First-principles data

Compound & Case & Method & Remark & Quadrupole coupling C_Q of ⁷¹Ga [MHz] & Field-gradient asymmetry η \\
\hline
non-crystalline InGaZnO4 & Ga atom (bonded to 4 O; 2.37 Å from the defect) at interstitial H (charge +1; as a hydroxyl; nearest metals Ga at 2.4 Å, Ga at 2.6 Å, In at 2.7 Å, In at 2.8 Å and In at 2.8 Å) & DFT (r2SCAN) & such values missed their lab check; a learned potential made the glass & -30.1 & 0.36 \\